Computed values

crystal  space group  method  average volume per atom [A^3/atom]
Na3GdI3Br3  R3  r2SCAN+rVV10  34.5
Zr2PSe2  R-3m  r2SCAN+D4  22.6
In12O28ReV3  Imm2  r2SCANh  12.0
AsSbTe3  R3m  rev-vdW-DF2  30.4